DFT results

Task: estimate the RPBE on r2SCAN geometries result for Be migration by the vacancy mechanism in Ni2Al3 (space group P-3m1) (on Ni's site, paired with a vacancy of Ni) (remark: not checked against measurements; the whole cell distorts, so it may depend on the cell's size; an upper bound; activation energies built on it missed their lab check).
Answer: activation energy for migration within the (001) plane 2.33 eV, upper limit on the migration energy for diffusion in all three dimensions 2.47 eV and highest saddle-point energy for solute jumps, relative to the most stable solute–vacancy pair 2.05 eV

Q: What does PBEsol on r2SCAN geometries give for vanadium diffusion by exchange with a vacancy in MoN (molybdenum mononitride) (space group Pnma) (on Mo's site, paired with a vacancy of Mo, axes b < c < a) (remark: not checked against measurements; the perfect host can distort, which makes this less sure; activation energies built on it missed their lab check)?
A: The Em along [010] is 2.63 eV, the upper bound on Em for in-plane migration in (100) is 2.79 eV, the upper limit on the migration energy for diffusion in all three dimensions is 3.26 eV and the highest saddle-point energy for solute jumps, relative to the most stable solute–vacancy pair is 2.44 eV.